DFT results

Within HISS, an O vacancy near the interface of HfO2/SiO2 on Si(001) (model 2) (1.0 Å deep in a-SiO2 from interface 1 (top (001) surface of Si)) (remark: one site in one model; one charge is only metastable; the same calculation in HSE06 missed its lab check) is found to have a transition level above valence band of Si (+2/0) of -0.74 eV and a transition level above valence band of Si (+1/0) of -1.74 eV.
a Si vacancy near the interface of SiO2 on Si(111) (1.9 Å into the Si from interface 1, at a site bonded to 4 Si) was studied in TASK (remark: one site in one model; a metastable level in HSE06; a nearby site is lower; a lower state of another sort isn't counted; the carrier is trapped on other atoms nearby; the same calculation in HSE06 missed its lab check), where its transition level above valence band of Si (-1/-2) equals 0.78 eV.
interstitial H near the interfaces of ZrO2 over SiO2 on Si(001) (0.7 Å into the amorphous SiO2 from interface 1, the upper (001) face of Si against SiO2, bonded to 2 Si at charge +1, bonded to 1 Zr at charge -1) was studied in DFT-HSE06 (remark: one site in one model; its depth differs with its charge; this method missed its lab check), where its transition level above valence band of Si (+1/-1) equals 0.13 eV, its transition level below conduction band of Si (+1/-1) equals 0.99 eV, its transition level above valence band of amorphous SiO2 (+1/-1) equals 4.04 eV, its transition level below conduction band of amorphous SiO2 (+1/-1) equals 3.43 eV, its transition level above valence band of amorphous ZrO2 (+1/-1) equals 3.22 eV and its transition level below conduction band of amorphous ZrO2 (+1/-1) equals 1.84 eV.
Within TASK, an O vacancy with added S near the interface of HfO2 on Si(001) (0.3 Å into the amorphous HfO2 from interface 1, the upper (001) face of Si against HfO2) (remark: one site in one model; one charge is only metastable; the same calculation in HSE06 missed its lab check) is found to have a transition level above valence band of Si (+1/0) of -0.22 eV.
N_Si close to the Si4O5N2–Si(001) interface (located in Si, interface 1 at a distance of 3.9 Å) was studied in DFT-HSE06 (remark: one site in one model; this method missed its lab check), where its transition level above valence band of Si (+1/0) equals 0.18 eV and its transition level above valence band of Si (0/-1) equals 0.92 eV.
interstitial H near the Si3N4/Si(111) interface (site in a-Si3N4 at 0.9 Å from interface no. 1, coordinated by 1 N in the +1 state and by 1 N in the -1 state) was studied in DFT-HSE06 (remark: one site in one model; one charge is only metastable; the H stays a proton, with its electrons on the stack's own atoms; this method missed its lab check), where its transition level above valence band of Si (+1/0) equals 1.89 eV, its transition level below conduction band of Si (+1/0) equals -0.76 eV, its transition level above valence band of amorphous Si3N4 (+1/0) equals 3.38 eV, its transition level below conduction band of amorphous Si3N4 (+1/0) equals 1.06 eV, its transition level above valence band of Si (+1/-1) equals 1.45 eV and its transition level below conduction band of Si (+1/-1) equals -0.33 eV.
an O vacancy with added 2 H near the interface of Hf0.5Zr0.5O2/SiO2 on Si(001) (first SiO2/Hf0.5Zr0.5O2 interface (no. 2), 0.1 Å into the amorphous Hf0.5Zr0.5O2) was studied in TASK (remark: one site in one model; one charge is only metastable; includes a wider rearrangement of the stack; the same calculation in HSE06 missed its lab check), where its transition level above valence band of Si (+2/0) equals -0.46 eV.